When the (11-20) surface of wurtzite ZnS (space group P63mc) (11.3 Å film) is calculated with PBEsol, the avg. NN distance r_NN is 2.279 Å, the geometric slab thickness excluding atomic radii is 9.731 Å and the shortest interatomic contact is 2.235 Å.
We ran PBE on hexagonal Mg3Au (0001) (space group P63/mmc, no. 194) (t_film = 17.0 Å) and found that its avg. NN distance r_NN is 2.767 Å, its geometric slab thickness excluding atomic radii is 15.55 Å and its shortest interatomic contact is 2.721 Å.
We ran PBEsol on hexagonal Ni6Ge2P (10-10) (space group P-62m, no. 189) (t_film = 5.3 Å) and found that its avg. NN distance r_NN is 2.262 Å, its geometric slab thickness excluding atomic radii is 3.697 Å and its shortest interatomic contact is 2.186 Å.
We ran PBEsol on a (110) thin film of BeNi (ca. 11 Å thick, outermost beryllium exchanged for titanium) and found that its avg. NN distance r_NN is 2.242 Å, its height difference Δz between the highest and lowest atoms is 10.49 Å and its minimum distance d_min from a substitution site to any atom in the rest of the slab is 2.370 Å.
We ran LDA on tetragonal CoAgCu (110) (space group I4mm, no. 107) (t_film = 3.7 Å) and found that its avg. NN distance r_NN is 2.376 Å, its geometric slab thickness excluding atomic radii is 2.138 Å and its shortest interatomic contact is 2.247 Å.
When an atomically thin sheet of rhombohedral SnSb2Te4 (space group R-3m, no. 166) (1L) is calculated with rev-vdW-DF2, the avg. NN distance r_NN is 3.069 Å, the height difference Δz between the highest and lowest atoms is 11.16 Å and the cell length a is 4.333 Å.
We ran PBEsol on rhombohedral VSiC2 (11-20) (space group R3m, no. 160) (t_film = 6.2 Å) and found that its avg. NN distance r_NN is 1.844 Å, its geometric slab thickness excluding atomic radii is 4.605 Å and its shortest interatomic contact is 1.795 Å.
When 2H-aluminium phosphide (10-10) (t_film = 13.5 Å) is calculated with PBE, the avg. NN distance r_NN is 2.346 Å, the geometric slab thickness excluding atomic radii is 11.62 Å and the shortest interatomic contact is 2.262 Å.